Calculated properties

r²SCAN run on ordered K0.5Na0.5C (Pnma) finished: absolute value of the nuclear quadrupole coupling constant of sodium = 1.06 MHz, position of the highest-frequency peak in the sodium NQR spectrum = 0.533 MHz, V_zz(C) = -6.69 ×10²¹ V/m², η_Q(C) = 0.02
r²SCAN run on ordered Ta0.5Nb0.5Mo (P4/mmm) finished: absolute value of the nuclear quadrupole coupling constant of niobium = 3.28 MHz, position of the highest-frequency peak in the niobium NQR spectrum = 0.546 MHz, V_zz(Mo) = 0.07 ×10²¹ V/m², η_Q(Mo) = 0.00, absolute value of the nuclear quadrupole coupling constant of molybdenum = 0.037 MHz, position of the highest-frequency peak in the molybdenum NQR spectrum = 0.011 MHz
r²SCAN run on CoNi (Pnma) finished: absolute value of the nuclear quadrupole coupling constant of nickel = 0.785 MHz, position of the highest-frequency peak in the nickel NQR spectrum = 0.402 MHz
r2SCAN+rVV10 run on C10H6Br2Cl2CuF2N2 (P21/c) finished: absolute value of the nuclear quadrupole coupling constant of nitrogen = 2.74 MHz, position of the highest-frequency peak in the nitrogen NQR spectrum = 2.18 MHz, V_zz(Br) = 77.1 ×10²¹ V/m², η_Q(Br) = 0.08, absolute value of the nuclear quadrupole coupling constant of bromine = 576 MHz, position of the highest-frequency peak in the bromine NQR spectrum = 288 MHz
r²SCAN run on SrCa4InAl5 (P-6m2) finished: absolute value of the nuclear quadrupole coupling constant of indium = 102 MHz, position of the highest-frequency peak in the indium NQR spectrum = 16.9 MHz
r²SCAN run on ScMnCoSi2 (I-4m2) finished: absolute value of the nuclear quadrupole coupling constant of manganese = 12.3 MHz, position of the highest-frequency peak in the manganese NQR spectrum = 3.68 MHz, V_zz(Co) = 4.11 ×10²¹ V/m², η_Q(Co) = 0.00, absolute value of the nuclear quadrupole coupling constant of cobalt = 41.7 MHz, position of the highest-frequency peak in the cobalt NQR spectrum = 8.95 MHz
r²SCAN run on Sr2Au4InSn3 (P-4m2) finished: absolute value of the nuclear quadrupole coupling constant of indium = 124 MHz, position of the highest-frequency peak in the indium NQR spectrum = 20.7 MHz
r²SCAN run on Dy3CuGeSe7 (P63) finished: absolute value of the nuclear quadrupole coupling constant of germanium = 5.55 MHz, position of the highest-frequency peak in the germanium NQR spectrum = 0.924 MHz